Within RPBE, NbAl3 (I4/mmm) (D022 structure, in uniaxial strain normal to (110), lateral lattice held) (remark: not checked against measurements) is found to have an ideal strength in uniaxial strain (first peak of the true stress) of 24.4 GPa and an engineering tensile strain at the peak stress of 21 %. Within DFT-PBEsol, Co (No. 194) (one-dimensional strain normal to (11-20), laterally clamped) (remark: not checked against measurements; the functionals may not fail in the same way; in PBEsol an instability sets in before the peak) is found to have an ideal strength in uniaxial strain (first peak of the true stress) of 34.7 GPa, an engineering tensile strain at the peak stress of 54 % and a ratio of the ideal strength to the longitudinal modulus of 0.083.